Simulation summary

1. tetragonal Al₂AuPdSr (P4/nmm): r²SCAN bare plasma frequency ωpl 5.09 eV, RMS Fermi velocity 6.15 ×10⁵ m/s, ρ0 × λ 12.6 ×10⁻¹⁶ Ω m², minimum unscreened plasma frequency 4.18 eV, largest intraband plasma frequency 5.49 eV, product of resistivity and electron mean free path along the most favourable axis 10.5 ×10⁻¹⁶ Ω m²